cubic Mo₃Si [Pm3̄n, cubic], Ir solute, rich limits set by the pure elements or spontaneous vacancies, ignoring other compounds by PBEsol on r2SCAN geometries (remark: the same calculation in r2SCAN missed its lab check; this route is in doubt) -> equilibrium activation energy for diffusion by the Mo vacancy mechanism, relative to its most stable site (Mo-rich limit) 5.61 eV, Q (V_Mo mechanism, equilibrium, Si-rich, from the most stable site) 3.98 eV
orthorhombic Mo₂C [Pbcn, orthorhombic], Y solute, rich limits set by the pure elements or spontaneous vacancies, ignoring other compounds by RPBE on r2SCAN geometries (remark: the same calculation in r2SCAN missed its lab check) -> equilibrium activation energy for diffusion by the Mo vacancy mechanism, relative to its most stable site (Mo-rich limit) 4.83 eV, Q (V_Mo mechanism, equilibrium, C-rich, from the most stable site) 4.55 eV